Computed values

Compound & Case & Method & Remark & Activation barrier (from an intermediate) [eV] & E(TS) − E(separated reactants) [eV] \\
\hline
H/Si(111) at a coverage of one H on every top-layer Si atom & etch step (*Si)Si(OH)3 + H2O(g) + H2O(g) → *SiH + H2O(g) + Si(OH)4(g) (H2O breaking the last Si-Si back bond, with a second H2O as the proton's relay; once the site has reacted with 2 H2O), cell area 1.15 nm² & HSE06-D3(BJ)//r2SCAN+rVV10 & r2SCAN+rVV10 missed its lab check on barriers & 1.38 & 0.22 \\